First-principles data

Mg₂C₃ (space group Pnnm) by r²SCAN -> electronic permittivity 5.15, ionic permittivity 5.01, refractive index 2.27, birefringence 0.745, reflectance below the gap 0.151, electronic polarisability 8.68 Å³ per formula unit